Compound, Case, Theory, Remark, Quadrupole coupling C_Q of ⁶⁷Zn [MHz], Field-gradient asymmetry η
amorphous InGaZnO4 (cooled at 270 K/ps), "Zn atom (bonded to 5 O at 1.98 to 2.33 Å), defect-free, quenched sample 6", DFT-r2SCAN, such values missed their lab check; a learned potential made the glass, 33.4, 0.27